First-principles data

Task: estimate the r2SCAN meta-GGA result for BiOSe [I4/mmm].
Answer: lowest optical phonon at the zone centre (negative if imaginary) 48.75 cm⁻¹

Task: estimate the DFT-LDA result for BiC2O3 [C2/m] (remark: doubtful: it relaxed to a cell whose proportions differ from the given one's by over 8%).
Answer: lowest optical phonon at the zone centre (negative if imaginary) 31.59 cm⁻¹